Computed values

Formula & Symmetry & Case & Method & Remark & Total energy with respect to the Amm2-ordered phase [meV atom⁻¹] \\
\hline
Zr$_{2}$IClBr$_{4}$ & Cm, no. 8 & Cm chemical order, 67% hetero-pairs & r2SCAN+D3(BJ) & - & 1.317 \\
CdHg$_{3}$S$_{2}$TeSe & Imm2, no. 44 & Imm2 chemical order, 100% hetero-pairs & DFT (PBEsol) & - & -8.199 \\
Sc$_{2}$ZrNiCu$_{2}$Ga$_{3}$ & Ima2, no. 46 & - & hybrid DFT (HSE06) & doubtful: it includes the strain energy of another functional's geometry & -3.257 \\
GaAl$_{3}$P$_{2}$As$_{2}$ & C2, no. 5 & - & MS2 & doubtful: it includes the strain energy of another functional's geometry & -0.132 \\
Nb4W2Si3Ge & Imma & - & hybrid DFT (HSE06) & doubtful: it includes the strain energy of another functional's geometry & 2.595 \\
In$_{3}$GaP$_{2}$As$_{2}$ & C2, no. 5 & - & DFT (PBEsol) & - & -0.665 \\
TaV$_{3}$Cu$_{2}$ & P$\bar{1}$, no. 2 & - & OFR2 & doubtful: it includes the strain energy of another functional's geometry & 3.037 \\
Nb$_{3}$VAu$_{2}$ & P$\bar{1}$, no. 2 & - & hybrid DFT (HSE06) & doubtful: it includes the strain energy of another functional's geometry & 2.364 \\